[DFT (PBEsol)] TaRu3 [P63/mmc], (0001) surface, 4.3 Å film: surface energy = 2.6 J m-2
[r2SCAN meta-GGA] Bi2InPd7Te2 [No. 139], neutral In antisite on the Te site, 24-atom cell: DOS within ~0.4 eV of EF = 0.378 states/eV per atom
[r²SCAN+rVV10] Co6NiTi5 [No. 71]: DOS within ~0.4 eV of EF = 0.730 states/eV per atom
[DFT (PBEsol)] C4CrTa4V [No. 166], neutral missing C atom (next to 3 Ta and 3 V), 40-atom cell: DOS within ~0.4 eV of EF = 0.506 states/eV per atom, spin polarization near EF = 32.70 %, total magnetic moment per cell = 4.935 μ_B, maximum spin magnetic moment on a single atom = 1.301 μ_B
[r²SCAN+rVV10] InO6ScZn3 [No. 160], neutral missing Zn atom (site 3 of 3), 33-atom cell, from the pure elements (remark: doubtful: the cell, or its vacuum, may be too small for this result): defect formation energy = 5.5 eV
[DFT (PBEsol)] Ga4ScTa2, (101) surface slab, about 13 Å thick (on the ordered crystal's own axes): lattice parameter along the a axis = 6.592 Å, cell length b = 8.572 Å, mean nearest-neighbor separation = 2.685 Å, separation of the outermost nuclei along the surface normal = 10.96 Å
[DFT (PBEsol)] BiMg14Mn [No. 187], neutral native Mn interstitial, 32-atom cell, from the pure elements (remark: doubtful: this method may have relaxed the cell to another structure than the given one): defect formation energy = 1.8 eV
[HSE12s] Ge2Pd6S [No. 189]: DOS within ~0.2 eV of EF = 0.293 states/eV per atom
[HSE12s] NbSe6Te2W3 [No. 156], As-for-Te substitution (site 1 of 2), 1 in 6: DOS within ~0.4 eV of EF = 0.331 states/eV per atom
[optB86b-vdW] FeNi3 [No. 123], (1 1 0) facet, 7.0 Å film: DOS within ~0.2 eV of EF = 1.310 states/eV per atom, spin polarization near EF = -69.31 %, maximum spin magnetic moment on a single atom = 2.936 μ_B
[HISS] ordered GaSe0.5S0.5 [No. 10], two-dimensional structure, 1 layer: theoretical direct gap Eg,dir = 3.526 eV, directional harmonic mean hole mass ⟨1/mh*⟩⁻¹ = 3.285 m_e
[PET-MAD-S 1.6 (machine-learned potential)] Na2S4SnZn [No. 121]: V/N = 25 Å³ per atom
[r²SCAN+D3(BJ)] AlB3N2P2 [Cm], sheet, 1 layer (remark: doubtful): CBM depth below vacuum = 3.5 eV
[DFT (PBEsol)] Ag4PdSn [No. 5] (remark: doubtful): energy of mixing ΔE_mix (reference states: Pd5Sn and Ag5Sn, both in space group R32) = -15.68 meV/atom
[DFT (PBEsol)] As2Cs7I2Rb [No. 6]: energy of mixing ΔE_mix (reference states: Cs4AsI and Rb4AsI, both in space group R-3m) = -0.965 meV/atom
[DFT (PBEsol)] NiO6PtSr2 [No. 148], Na-for-Sr substitution, 1 in 6: lattice parameter along the a axis = 5.512 Å, cell length c = 12.98 Å, doped-site bond distance d_avg, averaged over the 9 nearest neighbours = 2.628 Å, atomic volume change ΔΩ/Ω0 = -1.527 %